According to PBEsol, a (11-20)-oriented surface of CrKS2 in P-3m1, #164 (7.2 Å film) has an electron affinity of 3.05 eV.
At the vdW-DF3-opt2 level, a (11-20)-oriented surface of Li2Nb2SSe3 in P3m1, #156 (8.6 Å film) shows a VBM depth below vacuum of 4.58 eV.
According to BLYP, the (100) surface of Sc3Pd2 in P4/mbm (7.3 Å film) (remark: doubtful: it includes the strain energy of another functional's geometry) has a surface energy σ of 1.26 J/m2.
According to HSE06, a Ba_Ca center in CaO4Ti2 in Cmcm, #63 (16.7% Ba) has a near-Fermi-level density of states (DOS, window half-width ≈ 0.4 eV) of 0.038 states/eV per atom.
According to rVV10, Sb2Sc2Se3Te3 in Cm, #8 has a min. optical phonon freq. at Γ (imag. as negative) of 43.14 cm⁻¹.
According to HSE06, HfNSc in P3m1, #156 (remark: doubtful: it includes the strain energy of another functional's geometry) has a heat of formation of -1.29 eV per atom.
According to MACE-MPA-0 (machine-learned potential), GaInO5Sr2 in Ima2, #46 has a heat of formation of -2.40 eV per atom.
At the vdW-DF-C09 level, B substituting for C (site 1 of 3) in SnSi5C3Ge3 in Pmm2 (1 in 12) (remark: doubtful: it includes the strain energy of another functional's geometry) shows a substitutional energy of -1.07 eV.
At the r2SCAN+SOC level, a Rh_Pd center in delafossite CoO2Pd in R-3m, #166 (14.3% Rh) shows a near-Fermi-level density of states (DOS, window half-width ≈ 0.4 eV) of 0.198 states/eV per atom.
According to PBEsol, a Pd_Cu center in chalcopyrite BCuSe2 (10% Pd) has a net μ_spin per cell of 0.925 μ_B and a maximum local spin moment of 0.314 μ_B.
According to PBEsol, La2Cu3Pd3Ni4 in Cmmm has a near-Fermi-level density of states (DOS, window half-width ≈ 0.4 eV) of 0.771 states/eV per atom and an energy of mixing ΔE_mix (reference states: LaPd3Ni2 and LaCu3Ni2, both in space group P6/mmm) of -24.06 meV atom⁻¹.
At the PBEsol level, the (010) surface of La3GaSi in P21/m (9.7 Å film) shows a vacuum work function of 3.14 eV.
At the SOGGA level, Co2NbSb2Sc in Pmn2_1, #31 (remark: doubtful) shows a harmonic mean of the directional hole effective masses of 1.164 m_e.
According to LDA, LaYNiCu in F-43m has a near-Fermi-level density of states (DOS, window half-width ≈ 0.2 eV) of 0.804 states/eV per atom and a mean carrier speed at the Fermi energy of 3.790 10⁵ m/s.
According to HSEsol, Ag4Ti in I4/m, #87 (remark: doubtful: the average over energy may be far from the value at the Fermi level itself, and can even change the other way) has a near-Fermi-level density of states (DOS, window half-width ≈ 0.2 eV) of 0.455 states/eV per atom.
At the AM05 level, Ca5LiSnZn5 in Imm2, #44 shows a near-Fermi-level density of states (DOS, window half-width ≈ 0.4 eV) of 0.532 states/eV per atom.
According to evGW0@r2SCAN, a Pt_Ca center in triclinic CaGe2O5 (1 in 4) has a theoretical largest energy gap near the Fermi level of 3.283 eV and a theoretical HOMO-LUMO energy gap ΔEHL of 3.283 eV.
At the r2SCAN+rVV10 level, BiSbP2S2 in P1 shows an atomic volume of 26.8 A^3/atom.
According to r2SCAN+SOC, a Hg_Al center (4-fold site) in Al5Ba4CaIn in P-6m2, #187 (1 in 20) (remark: doubtful: it includes the strain energy of another functional's geometry) has a substitutional energy of -0.29 eV.
At the optPBE-vdW level, a neutral Ba_i center in Ba3O5V in I4/mcm, #140 (36-atom cell, from the pure elements) (remark: doubtful: it includes the strain energy of another functional's geometry) shows a formation energy of 4.94 eV.
At the rVV10 level, a two-dimensional (2D) nanosheet of Te2Ti in R-3m, #166 (2 layers) shows a near-Fermi-level density of states (DOS, window half-width ≈ 0.2 eV) of 0.496 states/eV per atom.
At the r2SCAN level, a neutral V_Se center (next to 2 Ag and 2 Sn) in Ag2Se3Sn in Cm, #8 (36-atom cell, from the pure elements) shows a formation energy of 1.76 eV.
According to rVV10, a two-dimensional (2D) nanosheet of Ga2Mn2Se5 in P-3m1, #164 (2 layers) (remark: not the ground state) has a vacuum work function of 4.24 eV.
According to sX-LDA, a (11-20)-oriented surface of CaF6GaLi in P312, #149 (7.6 Å film) has a theoretical direct gap Eg,dir of 7.547 eV.